DFT results

Q: What does HSE06 ΔSCF on r2SCAN geometries give for As on Ga's site next to Zn on Ga's site in zinc-blende GaAs (F-43m) (charge -1, atom: As with 4 As at 2.53 to 2.61 Å, part of the defect) (remark: such values missed their lab check; one k-point can split like atoms by about 0.3 eV)?
A: The core-level As 3d binding-energy shift (relative to the perfect crystal) is 0.56 eV.

Q: What does HSE06 ΔSCF on r2SCAN geometries give for interstitial hydrogen next to a substitutional tellurium impurity at the arsenic site in zinc-blende AlAs (F-43m, cubic) (charge 0, atom: As with 4 Al at 2.43 to 2.46 Å, 3.0 Å from the defect) (remark: such values missed their lab check; one k-point can split like atoms by about 0.3 eV)?
A: The core-level As 3d binding-energy shift (relative to the perfect crystal) is -0.13 eV.

Task: estimate the r2SCAN ΔSCF result for a gallium monovacancy next to a substitutional tin impurity at the indium site in CuAu-I ordered In0.5Ga0.5As (P-4m2, tetragonal) (In and Ga in alternate (001) planes (the real alloy is mostly random), charge -2, atom: As with 1 Ga at 2.42 Å and 2 In at 2.60 Å, 2.2 Å from the defect) (remark: such values missed their lab check; one k-point can split like atoms by about 0.3 eV).
Answer: core-level As 3d binding-energy shift (relative to the perfect crystal) -1.02 eV, initial-state part of the As 3d shift (relative to the perfect crystal) -0.98 eV and final-state (screening) part of the As 3d shift (relative to the perfect crystal) -0.04 eV